Computed values

- 2H-WS2:Nb (P63/mmc, [Nb] = 7.7×10²⁰ cm⁻³, 4.17% of W sites), bulk layered material, ordered neutral dopants, lattice constants fixed at pristine r2SCAN+rVV10 values, SOC neglected: LAK on r2SCAN+rVV10 geometries (remark: the same calculation in HSE06 missed its lab check) theoretical change in the band gap (undoped host with as many holes in jellium) 0.003 eV, optical effective mass (undoped host with as many holes in jellium) 0.777 m_e, unscreened plasma energy (undoped host with as many holes in jellium) 1.17 eV
- AlN(0001), with NH2 on three in four of the top Al atoms and NH3 on the rest, carrying the product of Mo(CO)6 → Mo(CO)5* + CO, reaction Mo(CO)5* + H2 → Mo(CO)4(H2)* + CO, 1.00 nm² surface unit cell: optB88-vdW//r2SCAN+rVV10 (remark: not checked against measurements; the polar slab has an unscreened field) reaction energy (from the separated reactants to the adsorbed products) 0.95 eV, reaction energy (from the separated reactants to the separated products) 1.19 eV, desorption energy of the gaseous product 0.23 eV
- Fe(CN)6³⁻ (aq), octahedral, doublet, ligand bound by 6 C; ligand, in any protonation state: cyanide: B3LYP-D4/C-PCM with no outer waters (remark: a species' energy may be somewhat high, as it was relaxed in another filling of its open shell) bond length from Fe to the ligand's C 1.961 Å
- a-SiO2 with an OH site density of 4.1 sites/nm², (cyclopentadienyl)tris(dimethylamido)hafnium adsorbed on a full inhibitor layer of 1,2,4-triazole (bound by triazole + OH* → C2H2N3* + H2O; 3.4 per nm²), 1.45 nm² surface unit cell: HSE06-D3(BJ)//r2SCAN+rVV10 (remark: not checked against measurements; one patch of a glass that a learned potential made; the slab has a lower form) molecular adsorption energy (negative if bound) -0.89 eV
- reaction Si2F6(g) + e⁻ → SiF3⁺(g) + SiF3(g) + 2e⁻, parent molecule: hexafluorodisilane: B2GP-PLYP-D3(BJ)//ωB97X-D3(BJ) (remark: not checked against measurements) thermochemical threshold energy at 0 K 12.73 eV
- Gd in place of Hf paired with a vacancy of O at the 180° domain wall on (010) in polar orthorhombic (Pca21) HfO2, with the tetragonal pattern kept and the polar layers in register, charge +1, defect at (0, 0, 0) and (0.25, -0.25, 0.25) of the non-polar parent's cell, 3-fold O site, one defect per 53 Å² of wall, wall moving with oxygen staying in its cation tetrahedron: HSE06 on r2SCAN+rVV10 geometries (remark: not checked against measurements) barrier for the same area of wall without the defect 0.254 eV
- disordered RuO2 on Ru(0001) with an OH density of 3.8 nm⁻² (ruthenium native-oxide model), reaction Ru(tmm)(CO)3 → Ru(CO)3* + tmm* (Ru(tmm)(CO)3 = tricarbonyl(trimethylenemethane)ruthenium), 1.57 nm² surface unit cell: rev-vdW-DF2//r2SCAN+rVV10 (remark: r2SCAN+rVV10 missed its lab check on barriers; includes a change of the surface's moments; its electronic state is in doubt; one patch of a glass that a learned potential made; the adsorbed molecule has a nearly broken bond) activation barrier (from the adsorbed state) 1.76 eV
- hcp Ru (11-21)[1-100] symmetrical tilt grain boundary containing Co, substituted for Ru, areal solute concentration 2.39 atoms/nm²: PBEsol + Landauer transport (remark: the same calculation in r2SCAN missed its lab check on pure metals' clean boundaries; what a magnetic solute adds depends strongly on the functional; the functionals differ on the solute's moment; may not be converged) specific resistance added to the clean boundary's 0.032 fΩ m², specific resistance 0.430 fΩ m², mean electron reflection probability 40.1 %, Landauer conductance per area 0.9343 ×10¹⁵ S/m²
- Si-site Cl at the (110) twin boundary in NiSi (MnP structure type), 1 solute atom per 0.68 nm²: GGA-PBEsol (remark: not checked against measurements; the fracture surfaces are metastable) Rice-Wang change in the work of separation per solute atom (negative if embrittling) (solute at its most stable site on either fracture surface) -3.68 eV
- gaseous Ni(dmamp)2⁺, cation of: bis(1-dimethylamino-2-methyl-2-propoxo)nickel: ωB97M-V//ωB97X-D3(BJ) ground-state spin multiplicity 2
- loss of one H atom from adsorbed CH3CH2CHC to the Al/Rh-terminated RhAl(110) surface, leaving CH3CHCHC* and H*: r2SCAN+rVV10//rev-vdW-DF2 (remark: the same calculation in rev-vdW-DF2 missed its lab check) activation barrier from the adsorbed reactant 0.85 eV
- freestanding Hf0.5Zr0.5O2 membrane with (001) faces and 8 cation layers, derived from the monoclinic P21/c polymorph, alternating Hf/Zr layers, coverage of 2 H2O per 27 Å² surface cell on each side: r2SCAN on r2SCAN+rVV10 geometries (remark: the same calculation in r2SCAN+rVV10 missed its lab check) surface energy (mean of both faces, relative to the crystal and free H2O at 0 K) -0.09 J/m2, energy change from the bare film (per H2O taken up, negative if favorable) -1.466 eV